First-principles data

aqueous-phase [SbCl2(OH)2]− (seesaw, S = 0) was studied in ωB97M-V/SMD//B3LYP-D4 with no outer waters, where its HOMO energy equals -8.927 eV, its LUMO energy (may be a diffuse state) equals 0.851 eV, its continuum solvation energy equals -230.0 kJ/mol and its dipole moment (about the center of mass) equals 4.57 D.
Within rev-vdW-DF2, an ordered monolayer of the thiol C4H10S (R-SH → RS* + H*, R = butyl, H* on a surface anion) on (-111) face of bare monoclinic HfO2 (2.29 molecules/nm², 1 per cell) is found to have a number of gauche bonds in the tails of 0 per cell, a mean number of bonds to the surface of 2 per molecule and a mean bond length from the molecule's S to the surface's Hf of 2.72 Å.
Within transition-state theory on HSE06-D3(BJ)//r²SCAN+rVV10, the reaction O-H* + MoCl5 → O-MoCl4* + HCl at a full inhibitor layer of acetic acid (bound by AcOH + OH* → C2H3O2* + H2O; 0.7 per nm²) on methyl-terminated amorphous SiO2 with residual OH (2.8 Si-CH3 and 1.4 OH per nm²), a model of SiOCH (cell footprint 1.45 nm², gas pressure set to 10 Pa) (remark: not checked against measurements; one patch of a glass that a learned potential made; the slab may have a lower form; with estimated vibrations) is found to have a log10 of the rate constant of the reaction from the adsorbed state in s⁻¹ (400 °C) of -4.2.
Within r²SCAN+rVV10, the polar Pca2₁ phase of ZrO2 with 6.25 cat.% Gd and compensating vacancies on 1.56% of O sites (fully relaxed, single Zr30Gd2O63 SQS) is found to have a density of 6.124 g/cm³ and an effective polar phonon frequency of 288 cm-1.
Within r²SCAN+rVV10, wurtzite-structure GaN containing 8.33 at.% calcium and 8.33 at.% zirconium relative to total cations ((0001) film, +2% epitaxial strain, one Ga40Ca4Zr4N48 SQS supercell, single-domain state) (remark: not checked against measurements) is found to have a piezoelectric constant e33 of 1.52 C/m², a piezoelectric constant e31 of -0.31 C/m², a piezoelectric constant e15 of -0.21 C/m² and a piezoelectric constant e31,f of a clamped film of -0.89 C/m².
Within B2GP-PLYP-D3(BJ)//ωB97X-D3(BJ), the gas-phase dissociative electron attachment e⁻ + InH2(OMe) → InH2⁻ + OCH3 (remark: not checked against measurements) is found to have a thermochemical threshold energy at 0 K of 2.05 eV.
Within rev-vdW-DF2, the transfer of one O atom from adsorbed CH3NC(CH3)(O)NCH3 to the Ru(10-11) surface to leave adsorbed Me-amd (Me-amd: N,N'-dimethylacetamidinate) (remark: this method missed its lab check) is found to have an activation barrier from the adsorbed reactant of 0.41 eV.
the gas-phase reaction GeF4(OH2) → GeF4 + H2O was studied in ωB97M-V//PBE0-D3(BJ) (remark: not checked against measurements), where its bond dissociation enthalpy at 298 K equals 31.0 kJ/mol, its Gibbs energy of reaction at 298 K and 1 bar equals -4 kJ/mol, its Gibbs energy of reaction at 500 K and 1 bar equals -28 kJ/mol and its Gibbs energy of reaction at 700 K and 1 bar equals -51 kJ/mol.
Within r²SCAN on r²SCAN+rVV10 geometries, a surface Si atom (bonded to 4 Ni and Si, and to C of the adsorbate; 0.1 Å above the adsorbate-free surface's top heavy atom) beside intact adsorbed hexafluoroacetylacetone (enol) on bare Pnma-NiSi(010) (shortest cell edge along b) (0.89 nm⁻² coverage) (remark: the thin slab distorts; the surface is metastable, as it has a lower form) is found to have a Bader charge of Si (ground state) of 0.70 e and a Bader charge of Si (with the core hole, counting its charge) of -0.18 e.
GaN(0001) with a mixed termination of 75% Ga–OH and 25% Ga–H2O, after Br replaces 5.7 × 10¹⁴ OH per cm² (A = 1.05 nm² per surface cell) was studied in r²SCAN+rVV10 (remark: a rebuilt layer, which a real surface needn't reach; the polar slab has an unscreened field; the starting surface has a lower form), where its shift of the vacuum level from the unmodified surface (against the potential deep in the slab) equals 0.76 eV.
wurtzite AlN with Mg on 16.7% of the cation sites and Ta on 8.33% of the cation sites (stress-free, one quasi-random Al36Mg8Ta4N48 cell) was studied in r²SCAN+rVV10 (remark: this method missed its lab check), where its electromechanical coupling kt² equals 11.2 %.
Ir adatom on a free-standing 1H-MoS2 monolayer with a nearest-neighbour S divacancy in the top layer was studied in HSE06+rVV10 on r²SCAN+rVV10 geometries (remark: the same calculation in r2SCAN+rVV10 missed its lab check), where its binding energy (at its deepest site, against the free atom, positive if bound) equals 5.50 eV and its energy relative to an adatom on the pristine sheet (at its deepest site) equals -2.48 eV.